First-principles data

Cd3Mg2S4Se (Imm2, orthorhombic) was studied in WC, where its electron effective mass m* equals 0.17 m₀.

Within DFT (r2SCAN), Ga2GeMgN4 (I-4, tetragonal) is found to have an electron effective mass m* of 0.20 m₀.

Within PBEsol+D3, BeZnTe2 (I-42d) is found to have an electron effective mass m* of 0.34 m₀.

Within DFT (r2SCAN), Ca2GeSe3 (P-3m1, trigonal) is found to have an electron effective mass m* of 0.27 m₀.

Ag2HPS4 (P1) was studied in DFT-PBEsol (remark: doubtful), where its electron effective mass m* equals 0.29 m₀.

Cd3HgS2Te2 (P3m1, trigonal) was studied in HSEsol, where its electron effective mass m* equals 0.09 m₀.

the lithium yttrium aluminum oxide Li2YAlO4 (I-42m, tetragonal) was studied in DFT-PBEsol, where its electron effective mass m* equals 0.45 m₀.

Within DFT (r2SCAN), the indium gallium aluminum phosphide In3Ga3AlP7 (R3m, rhombohedral) is found to have an electron effective mass m* of 0.13 m₀.